{"compound": "clean TiN(100) surface", "system": "ordered monolayer of the phosphonic acid C7H9O3P (R-PO(OH)2 → RPO3H* + ½ H2, R = benzyl)", "method": "BEEF-vdW on rev-vdW-DF2 geometries", "remark": "not checked against measurements; a small difference, which magnifies errors", "reaction energy per added molecule (on going from 3.20 to 3.74 per nm², negative if favourable) [eV]": -2.6, "reaction energy per added molecule (on going from 3.74 to 4.48 per nm², negative if favourable) [eV]": -1.8}
{"compound": "bare GaN(10-10)", "system": "ordered monolayer of the phosphonic acid C7H9O3P (R-PO(OH)2 → RPO3H* + H*, R = benzyl, H* on a surface anion)", "method": "BEEF-vdW on rev-vdW-DF2 geometries", "remark": "not checked against measurements; a small difference, which magnifies errors; at one density or more, protons moved, so the layer isn't quite the equation's product", "reaction energy per added molecule (on going from 2.43 to 3.04 per nm², negative if favourable) [eV]": -5.1, "reaction energy per added molecule (on going from 3.04 to 4.06 per nm², negative if favourable) [eV]": -1.3}
{"compound": "bare α-Al2O3(1-102)", "system": "ordered monolayer of the sulfonic acid C8H18O3S (R-SO3H → RSO3* + H*, R = octyl, H* on a surface anion)", "method": "optB88-vdW on rev-vdW-DF2 geometries", "remark": "not checked against measurements; a small difference, which magnifies errors", "reaction energy per added molecule (on going from 2.74 to 4.11 per nm², negative if favourable) [eV]": -4.7}
{"compound": "unpassivated (110) face of rutile-structured TiO2", "system": "ordered monolayer of the carboxylic acid C12H22O2 (R-COOH → RCOO* + H*, R = undec-10-enyl, H* on a surface anion)", "method": "optB88-vdW on rev-vdW-DF2 geometries", "remark": "not checked against measurements; sensitive to the slab's thickness; a small difference, which magnifies errors; at one density or more, not every molecule is bonded to the surface; at one density or more, protons moved, so the layer isn't quite the equation's product", "reaction energy per added molecule (on going from 3.49 to 5.23 per nm², negative if favourable) [eV]": -2.1}
{"compound": "pristine (0001) facet of Re", "system": "ordered monolayer of the amine C10H6F17N (R-NH2 → RNH2*, R = 1H,1H,2H,2H-perfluorodecyl)", "method": "BEEF-vdW on rev-vdW-DF2 geometries", "remark": "not checked against measurements; a small difference, which magnifies errors", "reaction energy per added molecule (on going from 2.54 to 3.05 per nm², negative if favourable) [eV]": 0.0, "reaction energy per added molecule (on going from 3.05 to 3.81 per nm², negative if favourable) [eV]": -2.1}
{"compound": "pristine (111) facet of Ni", "system": "ordered monolayer of the thiol C12H23F3S (R-SH → RS* + ½ H2, R = 12,12,12-trifluorododecyl)", "method": "rev-vdW-DF2", "remark": "not checked against measurements; a small difference, which magnifies errors", "reaction energy per added molecule (on going from 3.21 to 3.85 per nm², negative if favourable) [eV]": -2.1, "reaction energy per added molecule (on going from 3.85 to 4.81 per nm², negative if favourable) [eV]": -2.7}
{"compound": "pristine (111) facet of Pt", "system": "ordered monolayer of the phosphonic acid C11H23O3P (R-PO(OH)2 → RPO3H* + ½ H2, R = undec-10-enyl)", "method": "r2SCAN+rVV10 on rev-vdW-DF2 geometries", "remark": "not checked against measurements; a small difference, which magnifies errors", "reaction energy per added molecule (on going from 3.75 to 4.28 per nm², negative if favourable) [eV]": -1.7}
{"compound": "bare tetragonal SrTiO3(001), SrO-ended", "system": "ordered monolayer of the phosphonic acid C4H11O3P (R-PO(OH)2 → RPO3H* + H*, R = butyl, H* on a surface anion)", "method": "optB88-vdW on rev-vdW-DF2 geometries", "remark": "not checked against measurements; a small difference, which magnifies errors; at one density or more, protons moved, so the layer isn't quite the equation's product", "reaction energy per added molecule (on going from 3.30 to 4.95 per nm², negative if favourable) [eV]": -2.8}
{"compound": "pristine (110) facet of Ta", "system": "ordered monolayer of the phosphonic acid C7H9O3P (R-PO(OH)2 → RPO3H* + ½ H2, R = benzyl)", "method": "optB88-vdW on rev-vdW-DF2 geometries", "remark": "not checked against measurements; a small difference, which magnifies errors", "reaction energy per added molecule (on going from 3.72 to 4.35 per nm², negative if favourable) [eV]": -3.1, "reaction energy per added molecule (on going from 4.35 to 5.21 per nm², negative if favourable) [eV]": -0.3}
{"compound": "pristine m-ZrO2(001)", "system": "ordered monolayer of the sulfonic acid C10H5F17O3S (R-SO3H → RSO3* + H*, R = 1H,1H,2H,2H-perfluorodecyl, H* on a surface anion)", "method": "optB88-vdW on rev-vdW-DF2 geometries", "remark": "not checked against measurements; the surface may rebuild to a lower form; a small difference, which magnifies errors; at one density or more, includes a rearrangement of the surface", "reaction energy per added molecule (on going from 1.86 to 2.48 per nm², negative if favourable) [eV]": -3.9, "reaction energy per added molecule (on going from 2.48 to 3.73 per nm², negative if favourable) [eV]": -4.2}
{"compound": "unpassivated (110) face of rutile-structured GeO2", "system": "ordered monolayer of the phosphonic acid C6H7O3P (R-PO(OH)2 → RPO3H* + H*, R = phenyl, H* on a surface anion)", "method": "r2SCAN+rVV10 on rev-vdW-DF2 geometries", "remark": "not checked against measurements; sensitive to the slab's thickness; a small difference, which magnifies errors; at one density or more, a proton has passed between the heads, so the equation gives their average form", "reaction energy per added molecule (on going from 2.80 to 3.74 per nm², negative if favourable) [eV]": -1.9}
{"compound": "bare β-Mo2N(001)", "system": "ordered monolayer of the carboxylic acid C5H10O2 (R-COOH → RCOO* + ½ H2, R = butyl)", "method": "rev-vdW-DF2", "remark": "not checked against measurements; r2SCAN+rVV10's magnetism here may be an artefact; the uncoated surface has a lower, rebuilt form; a small difference, which magnifies errors", "reaction energy per added molecule (on going from 3.69 to 5.54 per nm², negative if favourable) [eV]": -2.6}
{"compound": "pristine (111) facet of Ir", "system": "ordered monolayer of the phosphonic acid C11H25O4P (R-PO(OH)2 → RPO3H* + ½ H2, R = 11-hydroxyundecyl)", "method": "rev-vdW-DF2", "remark": "not checked against measurements; a thicker slab probably binds a little more strongly; a small difference, which magnifies errors", "reaction energy per added molecule (on going from 3.93 to 4.49 per nm², negative if favourable) [eV]": -1.7, "reaction energy per added molecule (on going from 4.49 to 5.24 per nm², negative if favourable) [eV]": -1.6}
{"compound": "uncovered (0001) surface of the hexagonal phase of La2O3", "system": "ordered monolayer of the amine C10H6F17N (R-NH2 → RNH2*, R = 1H,1H,2H,2H-perfluorodecyl)", "method": "optB88-vdW on rev-vdW-DF2 geometries", "remark": "not checked against measurements; a small difference, which magnifies errors", "reaction energy per added molecule (on going from 2.49 to 2.99 per nm², negative if favourable) [eV]": -2.6, "reaction energy per added molecule (on going from 2.99 to 3.74 per nm², negative if favourable) [eV]": -1.8}
{"compound": "bare β-Ga2O3(010)", "system": "ordered monolayer of the thiol C8H18S (R-SH → RS* + H*, R = octyl, H* on a surface anion)", "method": "BEEF-vdW on rev-vdW-DF2 geometries", "remark": "not checked against measurements; the uncoated surface has a lower, rebuilt form; a small difference, which magnifies errors", "reaction energy per added molecule (on going from 1.46 to 2.91 per nm², negative if favourable) [eV]": -1.9, "reaction energy per added molecule (on going from 2.91 to 4.37 per nm², negative if favourable) [eV]": -0.9}
{"compound": "pristine (111) facet of Pd", "system": "ordered monolayer of the carboxylic acid C11H5F17O2 (R-COOH → RCOO* + ½ H2, R = 1H,1H,2H,2H-perfluorodecyl)", "method": "optB88-vdW on rev-vdW-DF2 geometries", "remark": "not checked against measurements; r2SCAN+rVV10's magnetism here may be an artefact; a small difference, which magnifies errors", "reaction energy per added molecule (on going from 3.05 to 3.81 per nm², negative if favourable) [eV]": -1.3}
{"compound": "pristine (111) facet of Rh", "system": "ordered monolayer of the phosphonic acid C11H23O3P (R-PO(OH)2 → RPO3H* + ½ H2, R = undec-10-enyl)", "method": "optB88-vdW on rev-vdW-DF2 geometries", "remark": "not checked against measurements; a small difference, which magnifies errors", "reaction energy per added molecule (on going from 3.22 to 4.02 per nm², negative if favourable) [eV]": -3.0, "reaction energy per added molecule (on going from 4.02 to 4.60 per nm², negative if favourable) [eV]": -2.2}